Formula & Space group & System & Method & Average κL at 300 K (HSE06, BTE) [W m-1 K-1] & Phonon thermal conductivity κph at 300 K in the direction of poorest heat conduction, calculated with HSE06 [W m-1 K-1] & Ratio of largest to smallest principal lattice thermal conductivity at 300 K from the phonon Boltzmann equation at the HSE06 level & Average phonon linewidth-to-frequency ratio at 300 K from the Boltzmann transport equation with HSE06 [%] & HSE06 BTE fraction of phonon thermal conductivity arising from intermode tunneling at 300 K [%] \\
\hline
orthorhombic ZnGeN2 & Pna21 & temperature: 300 & Boltzmann equation in the hybrid HSE06 & 64.67 & 62.6 & 1.09 & 0.71 & 0.34 \\